Calculated properties

PtZrSnSe6 (space group P-31c) was studied in r2SCAN+rVV10, where its hole mass (harmonic mean over directions) equals 0.551 m_e and its energy relative to the P312 order equals -7.148 meV/atom. Within r2SCAN, BaAg2GeSe3S (space group Cm) (biaxial ε∥ = +1.5%, (010) plane) is found to have a volume of 27 Å³/atom. CrPt12Zn3 (space group P4/mmm) was studied in PET-OMat-S (machine-learned potential), where its volume equals 15 Å³/atom. Within PBEsol, MnHfF6 (space group Fm-3m) (parallel spin configuration) is found to have a net magnetic moment of 0.6 μB/atom. V2In (space group Cmcm) was studied in PBEsol, where its volume equals 15 Å³/atom. YHf2Al4 (space group I4/mmm) (biaxial ε∥ = +0.8%, (001) plane) was studied in r2SCAN, where its strain normal to the (001) plane equals -0.548 %. Within MACE-MPA-0 (machine-learned potential), La2YO2 (space group I4/mmm) is found to have a bulk modulus of 33 GPa. Within HISS+SOC, Mo6C5 (space group C2/m) (same cell size and shape as Nb6C5) is found to have a density of states within about 0.4 eV of the Fermi level of 0.432 states/eV per atom.